DFT results

compound; space group; case; theory; result
η-Fe₂C; -; -; PBEsol+DMFT; "largest paramagnetic-state d-shell local moment at long times 0.906 Bohr magnetons; largest instantaneous d-electron local moment 1.929 Bohr magnetons; m*/m_band 2.271"
Ta3Nb3Pt2; R32; 1 + 1 superlattice; PBEsol+DMFT; "largest paramagnetic-state d-shell local moment at long times 0.142 Bohr magnetons; largest instantaneous d-electron local moment 1.731 Bohr magnetons; m*/m_band 1.068"
HfTiFe4Al2; P4/mmm; 1 + 1 superlattice; PBEsol+DMFT; "largest paramagnetic-state d-shell local moment at long times 0.452 Bohr magnetons; largest instantaneous d-electron local moment 1.721 Bohr magnetons; m*/m_band 1.549"
CrMnAs2; Pmn21; -; PBEsol+DMFT; "largest paramagnetic-state d-shell local moment at long times 1.729 Bohr magnetons; largest instantaneous d-electron local moment 2.492 Bohr magnetons"